{"formula": "orthorhombic ZrPd2", "sg": "Fmmm", "xc": "PET-MAD-S 1.6 (machine-learned potential)", "largest normal-mode wavenumber at the simulation cell's Brillouin-zone center [cm^-1]": 195.3}
{"formula": "NbW", "sg": "Cmmm", "xc": "HSE06", "DOS near EF (about ±0.2 eV) [states/eV per atom]": 0.629, "Fermi velocity averaged over the Fermi surface [10⁵ m/s]": 7.445}
{"formula": "tetragonal RuCu8", "sg": "I4/mmm", "case": "at 12 GPa", "xc": "PBEsol", "average volume per atom [A^3/atom]": 11.0}
{"formula": "orthorhombic WRuIr2", "sg": "Cmcm", "xc": "r2SCAN", "ΔHf [eV/atom]": -0.36}